DFT results

Task: estimate the r2SCAN meta-GGA result for an In atom (neighbours O at 2.07, 2.14 and 2.14 Å; nearest metal In at 3.11 Å; 2.99 Å from the defect) with the most spin in its sphere at an O vacancy holding one H (charge 0; as H on metal; the missing O was bonded to 2 In and 1 Ga; nearest metals Ga at 1.8 Å, In at 2.3 Å, Zn at 2.9 Å, In at 3.0 Å and Ga at 3.1 Å) in a-InGaZnO4 (low density, 4.75 g/cc) (remark: a learned potential made the glass; this form is never the stable one in HSE06).
Answer: net s spin on the atom (in its PAW sphere) 0.229 electrons, net p spin on the atom (in its PAW sphere) 0.090 electrons and net d spin on the atom (in its PAW sphere) 0.000 electrons